DFT results

r2SCAN with semicore states run on Ga-Zn-O in the amorphous phase (Ga:Zn at. ratio 5:1), Ga atom (bonded to 5 O at 1.90 to 2.01 Å), melt-quench model no. 8, without defects (remark: such values missed their lab check; a learned potential made the glass) finished: NQCC C_Q for Ga-71 = 7.8 MHz
r2SCAN meta-GGA run on amorphous In-Ga oxide (In:Ga = 1:5), Ga atom (with a share of the trapped electrons; neighbours O at 1.89, 1.92 and 1.92 Å; H at 2.13 Å; nearest metal Ga at 2.39 Å; 1.44 Å from the defect) at an O vacancy holding one H (charge -1; as H on metal; the missing O was bonded to 1 In and 2 Ga; nearest metals Ga at 1.4 Å, Ga at 1.6 Å, In at 2.4 Å, Ga at 2.9 Å and Ga at 3.4 Å) (remark: such values missed their lab check; a learned potential made the glass; metals trap two of the electrons, and in HSE06 such forms are almost never as stable as charge +1) finished: NQCC C_Q for Ga-71 = -27.6 MHz, ηQ = 0.26
HSE06 on r2SCAN geometries run on In-Ga-O in the amorphous phase (In:Ga at. ratio 1:1), Ga atom (bonded to 5 O; 2.72 Å from the defect) at an O vacancy holding two H (charge +2; as one H on metal and a hydroxyl; the missing O was bonded to 2 In and 1 Ga; nearest metals Ga at 1.8 Å, In at 2.3 Å, In at 2.9 Å, In at 3.7 Å and Ga at 3.7 Å) (remark: such values missed their lab check; a learned potential made the glass) finished: NQCC C_Q for Ga-71 = -23.3 MHz
r2SCAN meta-GGA run on amorphous In-Ga-Zn-O (In:Ga:Zn = 3:1:1), Ga atom (bonded to 4 O; 2.55 Å from the defect) at interstitial H (charge -1; as a hydroxyl; nearest metals Ga at 2.5 Å, In at 2.6 Å, In at 2.7 Å, Zn at 2.8 Å and In at 2.8 Å) (remark: such values missed their lab check; a learned potential made the glass; it may ionize in a larger cell; metals trap two of the electrons, and in HSE06 such forms are almost never as stable as charge +1) finished: NQCC C_Q for Ga-71 = -22.8 MHz, ηQ = 0.87
LAK on r2SCAN geometries run on amorphous In-Ga-Zn-O (In:Ga:Zn = 1:3:2), Ga atom (bonded to 4 O; 3.74 Å from the defect) at an O vacancy (charge +2; the missing O was bonded to 2 Ga and 1 Zn; nearest metals Ga at 1.9 Å, Zn at 2.1 Å, Ga at 2.6 Å, Ga at 3.2 Å and Zn at 3.3 Å) (remark: such values missed their lab check; a learned potential made the glass) finished: NQCC C_Q for Ga-71 = 17.7 MHz
LAK on r2SCAN geometries run on Ga-Zn-O in the amorphous phase (Ga:Zn at. ratio 1:1), Ga atom (neighbours O at 1.88, 1.88, 1.89 and 1.95 Å; nearest metal Zn at 3.02 Å; 2.27 Å from the defect) at an O vacancy (charge +2; the missing O was bonded to 1 Ga and 2 Zn; nearest metals Ga at 2.3 Å, Zn at 2.4 Å, Zn at 2.9 Å, Ga at 2.9 Å and Ga at 3.1 Å) (remark: such values missed their lab check; a learned potential made the glass) finished: NQCC C_Q for Ga-71 = 57.5 MHz, ηQ = 0.11
LAK on r2SCAN geometries run on Ga2O3 in the amorphous state, Ga atom (neighbours O at 1.87, 1.92, 1.94 and 2.09 Å; H at 1.78 Å; nearest metal Ga at 2.91 Å; 1.78 Å from the defect) at an O vacancy holding one H (charge +1; as H on metal; the missing O was bonded to 3 Ga; nearest metals Ga at 1.8 Å, Ga at 2.2 Å, Ga at 2.3 Å, Ga at 3.1 Å and Ga at 3.6 Å) (remark: such values missed their lab check; a learned potential made the glass) finished: NQCC C_Q for Ga-71 = -15.3 MHz, ηQ = 0.40
HSE06 on r2SCAN geometries run on In-Ga-O in the amorphous phase (In:Ga at. ratio 3:1), Ga atom (neighbours O at 1.83, 1.87 and 1.96 Å; H at 1.53 Å; nearest metal In at 3.04 Å; 1.53 Å from the defect) at an O vacancy holding two H (charge 0; as two H on metals; the missing O was bonded to 2 In and 2 Ga; nearest metals Ga at 1.8 Å, In at 2.3 Å, Ga at 2.5 Å, In at 2.6 Å and Ga at 3.5 Å) (remark: such values missed their lab check; a learned potential made the glass; the sign means little, as η is near 1) finished: NQCC C_Q for Ga-71 = 25.9 MHz, ηQ = 0.96
r2SCAN meta-GGA run on Ga-Zn-O in the amorphous phase (Ga:Zn at. ratio 1:2), Ga atom (bonded to 4 O; 2.99 Å from the defect) at interstitial H (charge +1; as a hydroxyl; nearest metals Zn at 2.5 Å, Zn at 2.5 Å, Zn at 2.5 Å, Zn at 2.8 Å and Zn at 2.8 Å) (remark: such values missed their lab check; a learned potential made the glass) finished: NQCC C_Q for Ga-71 = -13.8 MHz, ηQ = 0.39
HSE06 on r2SCAN geometries run on In-Ga-O in the amorphous phase (In:Ga at. ratio 2:1), Ga atom (neighbours O at 1.82, 1.86 and 1.94 Å; H at 1.66 Å; nearest metal In at 3.16 Å; 1.66 Å from the defect) at an O vacancy holding one H (charge +1; as H on metal; the missing O was bonded to 2 In and 1 Ga; nearest metals Ga at 1.9 Å, In at 2.1 Å, In at 2.4 Å, Ga at 3.0 Å and In at 3.1 Å) (remark: such values missed their lab check; a learned potential made the glass) finished: NQCC C_Q for Ga-71 = 24.6 MHz, ηQ = 0.61
HSE06 on r2SCAN geometries run on amorphous Ga-Zn oxide (Ga:Zn = 2:1), Ga atom (neighbours O at 1.82, 1.83, 1.84 and 2.05 Å; nearest metal Ga at 3.01 Å; 2.62 Å from the defect) at an O vacancy (charge +2; the missing O was bonded to 2 Ga and 1 Zn; nearest metals Zn at 1.8 Å, Ga at 2.1 Å, Ga at 2.6 Å, Zn at 3.0 Å and Ga at 3.3 Å) (remark: such values missed their lab check; a learned potential made the glass) finished: NQCC C_Q for Ga-71 = 28.0 MHz, ηQ = 0.24
LAK on r2SCAN geometries run on amorphous In-Ga-Zn oxide (In:Ga:Zn = 1:4:1), Ga atom (bonded to 5 O at 1.86 to 2.00 Å), defect-free, quenched sample 8 (remark: such values missed their lab check; a learned potential made the glass) finished: NQCC C_Q for Ga-71 = -7.4 MHz
LAK on r2SCAN geometries run on amorphous In-Ga-Zn-O (In:Ga:Zn = 1:1:2), Ga atom (bonded to 4 O at 1.80 to 1.89 Å) (the 3rd highest in coupling of 3 such), melt-quench model no. 8, without defects (remark: such values missed their lab check; a learned potential made the glass) finished: NQCC C_Q for Ga-71 = -19.1 MHz
HSE06 on r2SCAN geometries run on amorphous In-Ga-Zn-O (In:Ga:Zn = 2:3:1), Ga atom (bonded to 4 O; 2.56 Å from the defect) at an O vacancy holding two H (charge 0; as two H on metals; the missing O was bonded to 2 In and 2 Ga; nearest metals Ga at 2.2 Å, In at 2.3 Å, In at 2.4 Å, Ga at 2.5 Å and In at 3.4 Å) (remark: such values missed their lab check; a learned potential made the glass) finished: NQCC C_Q for Ga-71 = -36.1 MHz
HSE06 on r2SCAN geometries run on amorphous In-Ga-Zn-O (In:Ga:Zn = 1:2:1), Ga atom (with a share of the trapped electrons; neighbours O at 1.87, 1.94 and 1.99 Å; nearest metal Ga at 2.57 Å; 1.54 Å from the defect) at an O vacancy (charge 0; the missing O was bonded to 1 In and 2 Ga; nearest metals Ga at 1.4 Å, Ga at 1.5 Å, In at 3.3 Å, In at 3.4 Å and Ga at 3.5 Å) (remark: such values missed their lab check; a learned potential made the glass; includes a lasting rearrangement of the glass) finished: NQCC C_Q for Ga-71 = -25.2 MHz, ηQ = 0.43
r2SCAN meta-GGA run on amorphous In-Ga-Zn-O (In:Ga:Zn = 2:1:2), Ga atom (bonded to 5 O; 3.45 Å from the defect) at interstitial H (charge +1; as a hydroxyl; nearest metals Zn at 2.5 Å, Zn at 2.5 Å, Ga at 2.5 Å, In at 2.7 Å and In at 3.2 Å) (remark: such values missed their lab check; a learned potential made the glass; the sign means little, as η is near 1) finished: NQCC C_Q for Ga-71 = -8.7 MHz, ηQ = 0.94
r2SCAN meta-GGA run on amorphous In-Ga-Zn-O (In:Ga:Zn = 3:2:1), Ga atom (bonded to 5 O; 3.99 Å from the defect) at interstitial H (charge -1; as a hydroxyl; nearest metals Ga at 2.6 Å, In at 2.7 Å, In at 2.8 Å, In at 3.0 Å and In at 3.4 Å) (remark: such values missed their lab check; a learned potential made the glass; it may ionize in a larger cell; metals trap two of the electrons, and in HSE06 such forms are almost never as stable as charge +1) finished: NQCC C_Q for Ga-71 = -10.9 MHz, ηQ = 0.28
r2SCAN meta-GGA run on non-crystalline InGaZnO4 formed by cooling at 270 kelvin per picosecond, Ga atom (bonded to 5 O; 3.06 Å from the defect) at an O vacancy with one H 2.7 Å away (charge -1; as H on metal; the missing O was bonded to 1 In, 1 Ga and 1 Zn; the metals nearest to the vacant site are In at 1.3 Å, Ga at 1.6 Å, Zn at 2.7 Å, In at 3.1 Å and Ga at 3.4 Å) (remark: such values missed their lab check; a learned potential made the glass; metals trap two of the electrons, and in HSE06 such forms are almost never as stable as charge +1) finished: NQCC C_Q for Ga-71 = -14.2 MHz, ηQ = 0.57
LAK on r2SCAN geometries run on amorphous In-Ga-Zn-O (In:Ga:Zn = 5:1:3), Ga atom (with a share of the trapped electrons; neighbours O at 1.87, 1.88 and 1.93 Å; nearest metal Zn at 2.46 Å; 1.42 Å from the defect) at an O vacancy (charge 0; the missing O was bonded to 1 In, 1 Ga and 1 Zn; nearest metals Ga at 1.4 Å, Zn at 1.6 Å, In at 2.1 Å, Zn at 3.3 Å and Zn at 3.4 Å) (remark: such values missed their lab check; a learned potential made the glass) finished: NQCC C_Q for Ga-71 = 16.7 MHz, ηQ = 0.80
r2SCAN meta-GGA run on amorphous In-Ga-Zn-O (In:Ga:Zn = 4:1:1), Ga atom (bonded to 4 O; to 5 O without the defect; 2.31 Å from the defect) at an O vacancy (charge +2; the missing O was bonded to 3 In and 1 Ga; nearest metals Ga at 2.3 Å, In at 2.6 Å, In at 2.6 Å, In at 2.6 Å and Zn at 2.7 Å) (remark: such values missed their lab check; a learned potential made the glass) finished: NQCC C_Q for Ga-71 = 18.4 MHz, ηQ = 0.60
HSE06 on r2SCAN geometries run on amorphous In-Ga-Zn-O (In:Ga:Zn = 4:2:3), Ga atom (bonded to 4 O; 2.50 Å from the defect) at an O vacancy with one H 2.7 Å away (charge -1; as H on metal; the missing O was bonded to 1 In, 1 Ga and 1 Zn; the metals nearest to the vacant site are Zn at 1.8 Å, In at 1.8 Å, In at 2.8 Å, In at 2.9 Å and Ga at 3.1 Å) (remark: such values missed their lab check; a learned potential made the glass; metals trap two of the electrons, and in HSE06 such forms are almost never as stable as charge +1; the sign means little, as η is near 1) finished: NQCC C_Q for Ga-71 = 15.2 MHz
r2SCAN meta-GGA run on amorphous In-Ga-Zn-O (In:Ga:Zn = 1:3:6), Ga atom (bonded to 4 O; 3.58 Å from the defect) at an O vacancy holding one H (charge +1; as H on metal; the missing O was bonded to 1 Ga and 3 Zn; nearest metals Ga at 1.7 Å, Zn at 2.0 Å, Zn at 2.1 Å, Zn at 2.6 Å and Zn at 3.4 Å) (remark: such values missed their lab check; a learned potential made the glass; the sign means little, as η is near 1) finished: NQCC C_Q for Ga-71 = 19.5 MHz, ηQ = 0.98